Compound & Space group & Case & Functional & Remark & Result \\
\hline
Al4BNP4 & R3m & - & r²SCAN & - & theoretical density 2.572 g/cc; average distance from each atom to its closest neighbor 2.113 angstrom; a-axis lattice constant 3.582 angstrom; c 44.73 angstrom; average first-shell bond length around the Al site 2.230 angstrom \\
Co5IrNi3 & P31m & - & PBEsol & - & magnetic moment per atom 1.11 μ_B/atom \\
K$_{2}$HgSiSe$_{4}$ & I$\bar{4}$2m & uniaxial [001] strain of +1.2% & PET-MAD-S 1.6 (machine-learned potential) & - & atomic volume 27.8 Å³/atom \\
W$_{2}$CuPt & Pmmm & - & HSE06 & - & computed E$_{g}$ 0.00 eV \\
CsSnSe$_{3}$ & P$\bar{1}$ & - & r²SCAN & - & lowest optical-branch frequency at the BZ center (negative for an imaginary mode) 38.54 cm⁻¹; average ε$_{∞}$ 5.296; long-wavelength index of refraction (isotropic average) 2.301 \\
Pd$_{4}$Al$_{3}$Ga & Im$\bar{3}$m & - & MACE-MPA-0 (machine-learned potential) & - & polycrystalline shear modulus in the Voigt-Reuss-Hill approximation 33.09 GPa; Hill Young's modulus E$_{H}$ 92.26 GPa; highest phonon frequency at q = 0 for the cell used in the calculation 262.0 cm⁻¹; mixing enthalpy with respect to Pm$\bar{3}$m PdAl and Pm$\bar{3}$m PdGa 2.393 meV/atom; Poisson's ratio (Hill) 0.394 \\
ZrPt$_{2}$Cu & I4/mmm & - & rSCAN & doubtful: it includes the strain energy of another functional's geometry & formation energy from the elements -0.89 eV atom⁻¹ \\
MgSnSbBi & R3m & - & PBEsol & - & K$_{0}$ 33 GPa \\
CdZnTe$_{2}$ & R3m & [1$\bar{1}$00], [0001] shear strain component = +2.25% & PET-MAD-S 1.6 (machine-learned potential) & - & energy difference ΔE with respect to the unstrained lattice 0.706 meV/atom; shear stress 0.322 GPa \\
Ca2Cd3Se4Te & Cm & +2.25% uniaxial strain along [100], other dimensions held & PBEsol & - & computed minimum direct energy gap 1.230 eV \\
Sr$_{2}$ZnO$_{2}$ClBr & I4mm & - & r²SCAN & - & atomic volume 19.2 Å³/atom \\
ZnScAlSe3Te & P1 & - & PBEsol & - & atomic volume 26.7 Å³/atom \\
Sc$_{2}$Co$_{3}$Ga & R$\bar{3}$m & uniaxial [1$\bar{1}$00] strain of +1% & optB88-vdW & - & average DOS within approximately ±0.2 eV of the Fermi level 1.147 states/eV per atom \\
D022 VAl$_{3}$ & - & (110) in-plane biaxial strain of +1%, no out-of-plane cell relaxation & HSE06 & without LO-TO splitting & highest optical phonon frequency at Γ 399 cm⁻¹ \\
CoNi$_{2}$Ga$_{3}$ & P4/mmm & under an applied pressure of 4 GPa & r²SCAN+rVV10 & - & atomic volume 11.4 Å³/atom \\
Sr$_{2}$AuAl$_{7}$ & P$\bar{4}$m2 & - & r²SCAN & - & phonon-limited in-plane resistivity ρ$_{ab}$ at 300 K 13.66 μΩ cm; ρ$_{ph}$(300 K) along c 101.9 μΩ cm; dimensionless electron–phonon coupling λ$_{el}$-ph 0.254; electronic mean free path at T = 300 K 12.56 nm \\